Calculated properties

Compound  Space group  Method  Magnitude of the largest Mn magnetic moment within atomic spheres [μB]  Magnitude of the largest O magnetic moment within atomic spheres [μB]  Magnitude of the largest F magnetic moment within atomic spheres [μB]
triclinic Mn3OF6  P1  HSE06 hybrid DFT  4.21  0.13  0.11